Calculated properties

## Ag2InSr2 in C2/c, No. 15
r2SCAN results
stiffness coefficient c11: 60.1 GPa
stiffness coefficient c12: 25.4 GPa
stiffness coefficient c13: 34.2 GPa
stiffness coefficient c22: 61.5 GPa
stiffness coefficient c23: 29.9 GPa
stiffness coefficient c33: 61.6 GPa